Computed values

With harmonic transition-state theory on rev-vdW-DF2, we obtain for the dissociation of adsorbed MoOCl4 into adsorbed MoOCl3 and Cl on O-precovered Mo(110) (10.7 O atoms per nm²) (slab area 1.12 × 10⁻¹⁴ cm² per cell) (remark: this method missed its lab check on clean surfaces' barriers; the layer rearranges into a higher form than its reference, and a lower one may exist; an adsorbed state may be short-lived; it may split as it lands; a ligand has nearly left the adsorbed molecule; the layer has a lower arrangement that the search missed; the barrier may be far too high, as the path may not begin at the reactant's lowest pose; a lower path, on which other bonds change too, may exist) a 300 °C reverse rate constant per site at unit coverages, log10(k/s⁻¹) of -5.2. Calculations on the reaction HCl* + O* → OH* + Cl* on Si/Ti-terminated C54-TiSi2(131) (axes a < b < c) with harmonic transition-state theory on rev-vdW-DF2 (remark: this method missed its lab check on barriers; a reactant or product has no intact minimum) yield a 300 °C reverse rate constant per site at unit coverages, log10(k/s⁻¹) of -2.3. Calculations on H2O2(ads) → 2 OH(ads) on Rh(111) with 6.0 preadsorbed Cl atoms per nm² (slab area 1.01 × 10⁻¹⁴ cm² per cell) with harmonic transition-state theory on RPBE//rev-vdW-DF2 (remark: the saddle has no imaginary mode on a rigid slab; the saddle is mainly another motion than the bond's breaking) yield a 300 °C reverse rate constant per site at unit coverages, log10(k/s⁻¹) of -5.9.